Computed values

LAK ΔSCF on r²SCAN geometries run on In-Ga-Zn oxide (amorphous, 2:3:1 metal atomic ratio), Ga atom (neighbours O at 1.87, 1.89, 1.92 and 2.00 Å; H at 1.68 Å; nearest metal Ga at 2.94 Å; 1.68 Å from the defect) at an O vacancy holding two H (charge +2; as one H on metal and a hydroxyl; the missing O was bonded to 1 In and 2 Ga; nearest metals Ga at 2.0 Å, In at 2.0 Å, Ga at 2.5 Å, Zn at 3.5 Å and Ga at 3.5 Å) (remark: not checked against measurements; a learned potential made the glass; without the cell's charged background, about 0.2 eV higher per unit of positive charge) finished: core-level Ga 2p binding-energy shift (relative to its element's mean in the defect-free film) = -0.18 eV
HSE06 run on V_O complex with 2 N replacing 2 neighboring O, near the a-Al2O3/a-InGaZnO4 interface, 6.4 Å into the amorphous InGaZnO4 from interface 1 (remark: one site in one model; this method missed its lab check) finished: isotropic N-14 hyperfine coupling of the atom with the most spin (charge state +3) = 26.2 MHz
DD-r²SCAN run on diamond-cubic Ge (space group Fd-3m), zinc in an interstitial position (Zn_i), net spin 0 μB at charge +2 and 1 μB at charge +1 (remark: such values missed their lab check) finished: vertical emission energy if radiative (electron capture at charge +2) = 0.69 eV
transition-state theory on r²SCAN+rVV10 (no better than guessing on published processes) run on wurtzite CoO(0001) with 5.7 bridging OH per nm² (a model of cobalt's native oxide) versus amorphous SiO2 with 4.1 OH per nm², initial uptake of HfCl4 after the inhibitor butanethiol (100 Pa; a full layer wherever it stays), precursor at 10 Pa (remark: this method missed its lab check on sticking probabilities; first steps on ideal surfaces, not a film's selectivity; one patch of a glass that a learned potential made; the limits are for a further step that takes 1 s or no time; the slab has a lower form; this approach missed its lab check on selectivity; uptake on oxidised Co may be too low) finished: lower limit of log10 of the uptake rate on oxidised Co over that on SiO2 (150 °C) = -39.0, lower limit of log10 of the uptake rate on oxidised Co over that on SiO2 (250 °C) = -32.5, lower limit of log10 of the uptake rate on oxidised Co over that on SiO2 (350 °C) = -28.0, upper limit of log10 of the uptake rate on oxidised Co over that on SiO2 (150 °C) = -36.1, upper limit of log10 of the uptake rate on oxidised Co over that on SiO2 (250 °C) = -30.1, upper limit of log10 of the uptake rate on oxidised Co over that on SiO2 (350 °C) = -26.0
r²SCAN+rVV10 run on non-crystalline InGaZnO4 carrying 6.9 OH per nm² of surface, C atom (bonded to 3 H and C) of intact adsorbed EtSH, coverage 0.86 per nm² (remark: one small patch, and a learned potential made the glass; the surface is metastable, as it has a lower form) finished: bond length C-H = 1.09 Å, bond length C-C = 1.52 Å, height above the adsorbate-free surface's top heavy atom = 1.7 Å
r²SCAN+rVV10 run on β-Ga2O3 film (C2/m phase, (001) orientation, free-standing, 3 cation layers), indexed on a 12.2 × 3.0 × 5.8 Å cell, bare (remark: the same calculation in HSE06 missed its lab check; it may have no barrier to the lower form; only metastable; the k-mesh can miss a band edge) finished: ionisation energy (from the bulk band edge, face with the higher vacuum level) = 8.31 eV, ionisation energy (from the bulk band edge, face with the lower vacuum level) = 8.20 eV
PBE0-D3(BJ)//ωB97X-D3(BJ) run on the gas-phase dissociative ionization e⁻ + Pd(PF3) → Pd⁺ + PF3 + 2 e⁻ (remark: not checked against measurements) finished: thermochemical threshold energy at 0 K = 10.32 eV
LAK run on LuOsB2 (space group Pnma), r2SCAN structure, axes b < a < c finished: product ρλ of resistivity and mean free path (constant mean free path, along a) = 30.2 ×10⁻¹⁶ Ω m², product ρλ of resistivity and mean free path (constant mean free path, along b) = 34.9 ×10⁻¹⁶ Ω m², product ρλ of resistivity and mean free path (constant mean free path, along c) = 35.3 ×10⁻¹⁶ Ω m², product ρλ of resistivity and mean free path (constant mean free path, from the conductivity's mean over directions) = 33.3 ×10⁻¹⁶ Ω m²
HISS run on oxygen vacancy near the a-HfO2/a-In2O3 interface, 0.0 Å into the amorphous HfO2 from interface 1 (remark: one site in one model; shallow levels aren't counted; a lower structure may be missing) finished: stable charge across the gap of amorphous In2O3 = 2 e
r²SCAN ΔSCF on r²SCAN+rVV10 geometries run on Co(0001) (clean surface), surface Co atom (bonded to 9 Co, and to 2 C and Mo of the adsorbate; 0.2 Å above the adsorbate-free surface's top heavy atom) beside intact adsorbed Mo(CO)6, coverage 1.19 per nm² (remark: its lab check passed, but had no case like this; its calibration, in a metal, may not carry over; at best metastable, as a reacted form is lower; about the mean of a spin-split line) finished: core-level Co 2p3/2 binding energy (from the Fermi level, calibrated to one measured line) = 778.27 eV
r²SCAN+rVV10 run on bare Ir(111), reaction Ni(CO)4 → Ni(CO)3* + CO* (dissociative adsorption), 1.02 nm² cell finished: zero-point correction to the activation barrier (from the adsorbed state) = 0.01 eV, zero-point correction to the transition-state energy (relative to the separated reactants) = 0.02 eV, zero-point correction to the adsorption energy before reaction = 0.01 eV, zero-point correction to the reaction energy (from the separated reactants to the product) = 0.02 eV
ωB97M-V//ωB97X-D3(BJ) run on gas-phase decomposition of the AlF(NH2)2⁻ anion to NH2⁻ and neutral AlF(NH2) (remark: not checked against measurements; the ion is at best metastable) finished: dissociation energy at 0 K = 3.74 eV
rev-vdW-DF2//r²SCAN+rVV10 run on amorphous-phase AlF3, reaction AlI2* + F* + HI(g) → AlI3* + HF(g) at a top Al atom (originally bonded to 5 F), 1.39 nm² cell (remark: not checked against measurements; a state may be metastable; one site of one small amorphous model) finished: reaction energy of the ligand's uptake = 1.38 eV
LAK on r²SCAN geometries run on In-Ga-Zn oxide (amorphous, 2:2:1 metal atomic ratio), O atom (of a hydroxyl; neighbours Ga at 1.93 Å (which has 5 O), In at 2.19 Å (6 O); H at 1.001 Å; 1.0 Å from the defect) at interstitial H (charge -1; as a hydroxyl; nearest metals Ga at 2.3 Å, In at 2.5 Å, In at 2.7 Å, In at 2.9 Å and Zn at 3.2 Å) (remark: such values missed their lab check; a learned potential made the glass; metals trap two of the electrons, and in HSE06 such forms are almost never as stable as charge +1) finished: quadrupole coupling C_Q of ¹⁷O = 5.07 MHz, field-gradient asymmetry η = 0.57
LAK on r²SCAN geometries run on amorphous In-Ga-Zn oxide (In:Ga:Zn = 3:1:2), O atom (bonded to 1 Ga and 3 Zn at 1.95 to 2.07 Å), defect-free, quenched sample 7 (remark: such values missed their lab check; a learned potential made the glass) finished: quadrupole coupling C_Q of ¹⁷O = -3.14 MHz
ωB97M-V/SMD//B3LYP-D4 run on first transition state in the aqueous oxidation of the Si-Ge bond of SiH-Ge at a corner of a ten-atom cage cut from silicon and capped with H, as on a (111) face, with Si elsewhere (a cluster model of SiGe) by H2O2, 3 further explicit waters, etchant at 1 mol/L, multistep oxidation; at this point: Si-O forms and 2 H transfers finished: Si-Ge Wiberg bond order (bond to the leaving group) = 0.71, intrinsic atomic orbital charge on the central Si = 0.37 e, intrinsic atomic orbital charge on the leaving Ge = -0.11 e, Si-O Wiberg bond order (forming bond) = 0.33
PBEsol run on Al_3 cluster on the clean GaN(10-10) surface, lowest form found, unreacted with the surface (remark: the same calculation in r2SCAN+rVV10 missed its lab check) finished: binding energy per atom against isolated adatoms (positive if bound) = 0.52 eV, energy to detach one atom as an isolated adatom = 0.75 eV, energy per atom relative to the bulk metal = 0.33 eV, binding energy per atom against free atoms (positive if bound) = 3.48 eV
HSE06 run on rutile (TiO2), hydrogen–hydrogen complex (H_i–H_i), charge 0, spin 1, about C1 symmetry, nucleus: H with 1 O at 0.98 Å and 1 Ti at 2.38 Å, part of the defect, 4.92 Å from the atom with the most spin finished: principal ¹H hyperfine value (smallest in size) = -1.09 MHz, principal ¹H hyperfine value (middle in size) = -1.47 MHz, principal ¹H hyperfine value (largest in size) = 2.55 MHz
r²SCAN+rVV10 run on non-polar orthorhombic (Pbcn) HfO2 with Al on 3.12% of the cation sites, Sc on 3.12% of the cation sites and compensating vacancies on 1.56% of the O sites, stress-free, one quasi-random Hf30AlScO63 cell finished: mean Bader charge of Al = 2.58 e, mean Bader charge of Hf = 2.73 e, mean Bader charge of Sc = 2.14 e, mean Bader charge of O = -1.38 e
harmonic transition-state theory on rev-vdW-DF2 run on conversion of Ta(NH)Cl3* to Ta(HCl)NCl2* on N-terminated ε-TaN(10-11) (remark: this method missed its lab check on barriers; no saddle, and the path may rise further) finished: log10 of the forward rate constant in s⁻¹ (200 °C) = -3.9, log10 of the forward rate constant in s⁻¹ (300 °C) = -0.8, log10 of the forward rate constant in s⁻¹ (400 °C) = 1.4, log10 of the backward rate constant in s⁻¹ (300 °C) = 10.9
HSE06 on r²SCAN+rVV10 geometries run on isolated slab with 8 metal-atom layers built from bulk P42/nmc ZrO2 in the (112) orientation, indexed on a 3.6 × 3.6 × 5.2 Å cell, at -3% biaxial strain, bare (remark: not checked against measurements; it may have no barrier to the lower form; only metastable) finished: surface energy (mean of both faces, relative to the equally strained crystal) = 1.5 J/m², energy relative to the bulk monoclinic (P21/c) phase without strain = 558.1 meV per cation, magnitude of the difference between its faces' vacuum levels = 0.00 eV
r²SCAN + Boltzmann transport with a constant mean free path run on Au1 Li3 (space group Fm-3m), r2SCAN structure (remark: not checked against measurements; the lattice has imaginary phonons at 295 K in one or more functionals) finished: transverse orbital magnetoresistance Δρ/ρ (averaged over three axes, with field times mean free path at 100 T nm) = 0.64 %, transverse orbital magnetoresistance Δρ/ρ (averaged over three axes, with field times mean free path at 1000 T nm) = 21 %, longitudinal orbital magnetoresistance Δρ/ρ (averaged over three axes, with field times mean free path at 100 T nm) = 0.19 %, longitudinal orbital magnetoresistance Δρ/ρ (averaged over three axes, with field times mean free path at 1000 T nm) = 9.8 %
r2SCAN run on cuprite (Cu2O), vacancy–hydrogen complex (Vac_O–H_i), charge +1, D2d but nearly Td symmetry, local vibrational mode: the highest of 2, 2-fold degenerate (remark: the H fills the vacancy) finished: harmonic wavenumber = 1318 cm-1, harmonic wavenumber (72-site cell, one k-point) = 1289 cm-1, harmonic wavenumber (D in place of the defect's H) = 939 cm-1
RPBE//rev-vdW-DF2 run on SiCl3F* → SiCl3* + F* on Ni/Si-terminated NiSi(111) (remark: the path may rise further; only an estimate, as no saddle converged; the reactant is unbound in this method, so this means little) finished: activation barrier from the adsorbed reactant = 1.34 eV
scalar-relativistic r²SCAN run on pair of neutral O and Rh atoms in vacuum, lowest electronic state found, classical scattering by the repulsive part of the potential, by centre-of-mass energy (remark: not checked against measurements) finished: momentum-transfer cross section (at 100 eV) = 2.52 Å², momentum-transfer cross section (at 300 eV) = 1.56 Å², momentum-transfer cross section (at 1000 eV) = 0.816 Å², momentum-transfer cross section (at 3000 eV) = 0.373 Å²
RPBE//rev-vdW-DF2 run on reaction C2* → 2 C* on Mo/N-terminated β-Mo2N(001) (remark: the saddle has no imaginary mode on a rigid slab; a lower path, on which other bonds change too, may exist) finished: activation barrier from the adsorbed reactant = 1.85 eV
HSE06 on r²SCAN+rVV10 geometries run on vacuum-separated HfO2 (111) slab containing 3 cation layers and constructed from the monoclinic structure (space group P21/c), bare (remark: this method missed its lab check; the k-mesh can miss a band edge) finished: ionisation energy (from the bulk band edge, mean of both faces) = 8.07 eV
PBEsol run on AlN, layered hexagonal, buckling suppressed by constraint, cation-site dopants Be (16.7%) and Hf (16.7%), stress-free, one quasi-random Al32Be8Hf8N48 cell (remark: not checked against measurements) finished: lattice constant a = 3.316 Å, lattice constant c = 4.303 Å
r²SCAN ΔSCF run on amorphous In-Ga-Zn oxide (In:Ga:Zn = 1:1:4), defect-free, quenched sample 2 (remark: such values missed their lab check; a learned potential made the glass) finished: change in the mean binding-energy difference O 1s less In 3d (relative to crystalline In2O3) = 0.20 eV, change in the mean binding-energy difference O 1s less Ga 2p (relative to crystalline β-Ga2O3) = -0.42 eV, change in the mean binding-energy difference O 1s less Zn 2p (relative to crystalline ZnO) = -0.30 eV
r²SCAN+rVV10 run on otherwise hydrogen-terminated Si(110) surface, reaction Ge2H6(g) → GeH3* + GeH3* (dissociative adsorption) at two top atoms that surface each other across a trough (bare Si and bare Si), 1.25 nm² cell finished: zero-point correction to the adsorption energy before reaction = 0.01 eV, zero-point correction to the reaction energy (from the separated reactants to the product) = 0.06 eV
optB88-vdW//rev-vdW-DF2 run on ring-opening reaction of cyclo[CCCHCHCH]* to adsorbed CCHCHCHC over Rh(211) (remark: not checked against measurements) finished: reaction energy (each species adsorbed separately) = -1.00 eV
HSE06 run on beta-Si3N4, iridium in an interstitial position (Ir_i), in its lowest form at each charge (remark: the supercell may bias an open shell's anisotropy; not checked against measurements) finished: lowest principal value of the elastic dipole (positive if it expands the crystal) (charge +1, Fermi level at the valence band top) = 4.6 eV, middle principal value of the elastic dipole (positive if it expands the crystal) (charge +1, Fermi level at the valence band top) = 4.6 eV, highest principal value of the elastic dipole (positive if it expands the crystal) (charge +1, Fermi level at the valence band top) = 6.3 eV